DFT results

Formula, Symmetry, System, Functional, Remark, Lattice strain perpendicular to the (001) planes [%]
Re3Mn3In2C2, P-4m2, -4.5% biaxial strain in the (001) plane, PBEsol, not the ground state, 3.198
SnPbBa2O6, P4/mmm, (001) plane strained biaxially by -0.75%, PBEsol, -, 0.418
γ-TiH, P4_2/mmc, (001) plane strained biaxially by +1.5%, PBE, -, -1.331
Ni3Pt2Fe5, P4/mmm, (001) plane strained biaxially by +0.5%, PBEsol, -, -0.540
WGeSi, I4mm, (001) plane strained biaxially by +3%, PBEsol, -, -1.121
ordered Zr1.5Ti1.5InC, P-4m2, (001) plane strained biaxially by +1.5%, PBE, -, -0.755
ordered Mg0.25Cd0.5Zn0.25Se, I-4, (001) plane strained biaxially by -1.2%, PBE, -, 1.605
ZnSe, P4/nmm, +3% biaxial strain in the (001) plane, PBE+D3(BJ), -, -5.199
L10 VIr, P4/mmm, -0.75% biaxial strain in the (001) plane, PBEsol, -, 0.956
tetragonal HfSrO3, I4/mcm, (001) plane strained biaxially by -0.8%, PBE, -, 0.419
NbZr2HfO8, P-4m2, (001) plane strained biaxially by -0.75%, PBE, -, 0.370
Co2Fe2N, P4/mmm, (001) plane strained biaxially by +0.8%, PBE, -, -0.499
AlPS4, P-42c, +1% biaxial strain in the (001) plane, PBE+D3(BJ), -, -1.411
CaHBr, P4/nmm, (001) plane strained biaxially by +2%, PBE+D3(BJ), -, -4.334
Cu, -, (001) plane strained biaxially by +2%, PBEsol, doubtful, -2.703
WO3, P4/nmm, -0.8% biaxial strain in the (001) plane, LDA, -, 0.655
AlPO4, I-4, (001) plane strained biaxially by -0.75%, r2SCAN, -, 0.344
C3Si, P-4m2, +1% biaxial strain in the (001) plane, PBEsol, -, -0.422
chalcopyrite InCuSe2, -, (001) plane strained biaxially by -1.5%, PBEsol, -, 1.971
RuO2, P42/mnm, -3.6% biaxial strain in the (001) plane, PBEsol, -, 2.619
Ti2GaAl, P4/mmm, +2.25% biaxial strain in the (001) plane, PBE, -, -2.391
InCuGeSe4, I-4, (001) plane strained biaxially by +2%, r2SCAN, -, -2.413
Ba2SrTi3O9, P4mm, -2.4% biaxial strain in the (001) plane, PBEsol, -, 3.999
Fe5B2P, I4/mcm, (001) plane strained biaxially by +1.5%, PBEsol, -, -1.699
SnHfTe4, I-4, (001) plane strained biaxially by +2.4%, PBE, -, -2.252
YNaAsBr, P4/mmm, (001) plane strained biaxially by -3%, PBEsol, -, 1.035
AgO, P4_2/mmc, (001) plane strained biaxially by -1.6%, PBEsol, -, 1.727
CdGa2GeN4, I-4, +0.75% biaxial strain in the (001) plane, PBEsol, -, -0.857
TaAlPb2O6, P4/mmm, (001) plane strained biaxially by -1%, PBE, -, 0.872
GaRbO2, Fd-3m, (001) plane strained biaxially by +2%, PBEsol, doubtful, -3.365
Rh3Pt5, I4/mmm, (001) plane strained biaxially by +0.5%, PBEsol, -, -0.581
CeRu2Si2, I4/mmm, -0.5% biaxial strain in the (001) plane, PBEsol, -, 0.418